First-principles data

- NaIn5Se8 (sodium indium selenide) (space group F-43m): r2SCAN+rVV10 net magnetic moment 0.0 μB/atom
- PdV2F12 (palladium vanadium fluoride) (space group P21): r2SCAN+U+rVV10 net magnetic moment 0.0 μB/atom
- CsVS3 (cesium vanadium sulfide) (space group Immm): r2SCAN+rVV10 net magnetic moment 0.0 μB/atom
- HfSb2 (hafnium diantimonide) (space group C2/m): r²SCAN net magnetic moment 0.0 μB/atom
- NaCo2O4 (space group R-3m): r²SCAN (remark: the magnetic order is undecided) net magnetic moment 0.0 μB/atom
- Mo4Co3 (space group P6/mmm): r²SCAN net magnetic moment 0.7 μB/atom
- Fe15O16 (iron oxide) (space group P-1): r2SCAN+U+rVV10 net magnetic moment 0.0 μB/atom
- Be8Zn8Ge16PN31 (space group P1): B3LYP net magnetic moment 0.0 μB/atom
- Zn2SCl2 (space group I-4m2): r²SCAN net magnetic moment 0.0 μB/atom
- Ca3AlP3 (calcium aluminum phosphide) (space group P63/m): r²SCAN net magnetic moment 0.0 μB/atom
- Na2AgAuO2 (space group Fmmm): HSEsol net magnetic moment 0.0 μB/atom
- Be16Mg7Sb2Te23 (space group P1): HSEsol net magnetic moment 0.0 μB/atom
- NaAg3O4 (sodium silver oxide) (space group Pm-3n): HSE06 net magnetic moment 0.1 μB/atom
- intermetallic VRhIr2Pt2 (space group C2/m): r²SCAN net magnetic moment 0.0 μB/atom
- Zn2MgTe2Se (space group P3m1): r²SCAN net magnetic moment 0.0 μB/atom
- CaPa2HfO8 (calcium protactinium hafnium oxide) (space group P-42m): r²SCAN net magnetic moment 0.0 μB/atom